Calculated properties

Calculations on Sn diffusing along the Σ11 (113)[1-10] STGB of fcc Rh with RPBE (remark: the same calculation in r2SCAN missed its lab check) yield an E(substitutional Sn) − E(most stable Sn state there) of 0.00 eV and a substitutional tin–rhodium vacancy pair energy relative to the most stable tin state there of 0.91 eV.